Computed values

PBEsol run on orthorhombic MnPt5 (Cmmm, No. 65), ε_biax = +1% in the (010) plane (remark: without LO-TO splitting) finished: highest-frequency Γ mode without LO–TO splitting = 218 cm-1
PET-OMat-S (machine-learned potential) run on rhombohedral ordered In0.75Ga0.25Sb (R3m, No. 160) (remark: without LO-TO splitting) finished: highest-frequency Γ mode without LO–TO splitting = 191 cm-1
r2SCAN run on cubic RhNiAl2 (Fm-3m, No. 225) (remark: without LO-TO splitting) finished: highest-frequency Γ mode without LO–TO splitting = 338 cm-1
r2SCAN run on tetragonal Rb2ZnBr4 (I4/mmm, No. 139) (remark: without LO-TO splitting) finished: highest-frequency Γ mode without LO–TO splitting = 149 cm-1
SevenNet-0 (machine-learned potential) run on cubic NbN (Pm-3m, No. 221), in the NbO lattice (remark: without LO-TO splitting) finished: highest-frequency Γ mode without LO–TO splitting = 251 cm-1
PET-MAD-S 1.6 (machine-learned potential) run on monoclinic BiInF4 (C2/c, No. 15) (remark: without LO-TO splitting) finished: highest-frequency Γ mode without LO–TO splitting = 478 cm-1
PBEsol run on trigonal Al2BP3 (P3m1, No. 156), pressure: 4.5 GPa (remark: without LO-TO splitting) finished: highest-frequency Γ mode without LO–TO splitting = 725 cm-1
PBEsol run on hexagonal La2Ni3Si (P-6m2, No. 187) (remark: without LO-TO splitting) finished: highest-frequency Γ mode without LO–TO splitting = 325 cm-1
rVV10 run on hexagonal NbMoTe4 (P-6m2, No. 187) (remark: without LO-TO splitting) finished: highest-frequency Γ mode without LO–TO splitting = 257 cm-1
LDA+U run on rhombohedral SrPbF6 (R-3m, No. 166), in the SrGeF6 lattice (remark: without LO-TO splitting) finished: highest-frequency Γ mode without LO–TO splitting = 693 cm-1
r2SCAN run on trigonal Ga3AlP2Sb2 (P3m1, No. 156), +2% uniaxial deformation along [11-20], cell otherwise fixed (remark: without LO-TO splitting) finished: highest-frequency Γ mode without LO–TO splitting = 421 cm-1
PBEsol run on MAX-phase Zr2InN, +1.5% uniaxial deformation along [0001], cell otherwise fixed (remark: without LO-TO splitting) finished: highest-frequency Γ mode without LO–TO splitting = 520 cm-1
r2SCAN run on tetragonal Mg2PbGeAs4 (I-4, No. 82) (remark: without LO-TO splitting) finished: highest-frequency Γ mode without LO–TO splitting = 303 cm-1
PBEsol run on VTiCN (R3m), at 2.5 GPa (remark: without LO-TO splitting) finished: highest-frequency Γ mode without LO–TO splitting = 723 cm-1
r2SCAN run on rhombohedral Mg2HfTiO6 (R3, No. 146), uniaxial strain ε = +0.75% along [0001] (remark: without LO-TO splitting) finished: highest-frequency Γ mode without LO–TO splitting = 771 cm-1
HSE06 run on Mg2Cd3SeTe4 (R3m), +2.4% biaxial strain in the (10-10) plane, other dimensions held (remark: without LO-TO splitting) finished: highest-frequency Γ mode without LO–TO splitting = 283 cm-1
PBEsol run on monoclinic AgPb2Br5 (C2/c, No. 15), pressure: 1 GPa (remark: without LO-TO splitting) finished: highest-frequency Γ mode without LO–TO splitting = 144 cm-1
PBEsol run on tetragonal NaMgPO4 (I-4, No. 82), pressure: 20 GPa (remark: without LO-TO splitting) finished: highest-frequency Γ mode without LO–TO splitting = 1106 cm-1
PET-MAD-S 1.6 (machine-learned potential) run on orthorhombic Si2CN4 (Aea2, No. 41), uniaxial strain ε = +1.2% along [100] (remark: without LO-TO splitting) finished: highest-frequency Γ mode without LO–TO splitting = 2266 cm-1
PBEsol run on orthorhombic WMoCuPt (Pmmm, No. 47) (remark: without LO-TO splitting) finished: highest-frequency Γ mode without LO–TO splitting = 223 cm-1
r2SCAN+D4 run on rhombohedral Mg3BeS4 (R-3m, No. 166) (remark: without LO-TO splitting) finished: highest-frequency Γ mode without LO–TO splitting = 472 cm-1
PET-OMAD-S (machine-learned potential) run on cubic AuPdSn (F-43m, No. 216) (remark: without LO-TO splitting) finished: highest-frequency Γ mode without LO–TO splitting = 163 cm-1
PBEsol run on monoclinic Sc2Se3 (C2/c, No. 15) (remark: without LO-TO splitting) finished: highest-frequency Γ mode without LO–TO splitting = 304 cm-1
HSE06 run on orthorhombic Ga2Al2N3As (Cmm2, No. 35) (remark: without LO-TO splitting) finished: highest-frequency Γ mode without LO–TO splitting = 589 cm-1